Calculated properties

We ran r2SCAN meta-GGA on orthorhombic La2Ru2In in Immm and found that its electrons per atom (filled shells, La 5d) is 2.1, its band centre from the Fermi level (filled shells, La 5d) is -1.97 eV, its electrons per atom (filled shells, La 4f) is 0.2, its band centre from the Fermi level (filled shells, La 4f) is -1.40 eV, its electrons per atom (filled shells, Ru 4d) is 7.4 and its band centre from the Fermi level (filled shells, Ru 4d) is -1.81 eV.
We ran r2SCAN meta-GGA on Zr3NiIrAuAl3 in P-6 and found that its electrons per atom (filled shells, Au 5d) is 9.5, its band centre from the Fermi level (filled shells, Au 5d) is -5.70 eV, its electrons per atom (filled shells, Al 3p) is 2.4 and its band centre from the Fermi level (filled shells, Al 3p) is -3.18 eV.
When C11H10N2O6 in P-1 is calculated with r2SCAN+rVV10, the electrons per atom (filled shells, C 2p) is 2.6, the band centre from the valence band top (filled shells, C 2p) is -5.27 eV, the electrons per atom (filled shells, H 1s) is 0.7, the band centre from the valence band top (filled shells, H 1s) is -5.40 eV, the electrons per atom (filled shells, O 2p) is 4.4 and the band centre from the valence band top (filled shells, O 2p) is -3.62 eV.
We ran r2SCAN meta-GGA on tetragonal La2PtGa8 in P4/mmm and found that its electrons per atom (filled shells, Ga 4s) is 1.2, its band centre from the Fermi level (filled shells, Ga 4s) is -6.05 eV, its electrons per atom (filled shells, Ga 4p) is 1.9 and its band centre from the Fermi level (filled shells, Ga 4p) is -3.28 eV.